triclinic Al3Ga2InAs4P2 (space group P1) was studied in optB88-vdW (remark: doubtful: it includes the strain energy of another functional's geometry), where its energy of mixing from InGa2Al3P6 and InGa2Al3As6 in the Cm structure equals 4.096 meV/atom.
triclinic Al3Ga2InAs2P4 (space group P1) was studied in optB88-vdW (remark: doubtful: it includes the strain energy of another functional's geometry), where its energy of mixing from InGa2Al3P6 and InGa2Al3As6 in the Cm structure equals 5.499 meV/atom.